Simulation summary

Formula & Symmetry & Case & Theory & Remark & Result \\
\hline
ordered Al0.75Ga0.25P & P-43m & - & DFT (PBEsol) & - & density 2.796 g/cm³; mean distance to the nearest neighbour 2.365 Å; lattice constant a 5.463 Å; mean distance from Al to its 4 nearest neighbours 2.366 Å; mean distance from Ga to its 4 nearest neighbours 2.364 Å \\
SnZnO3 & R32 & Sn-site Al, 1/8 substitution & DFT (PBEsol) & doubtful: it includes the strain energy of another functional's geometry & substitution energy -2.02 eV \\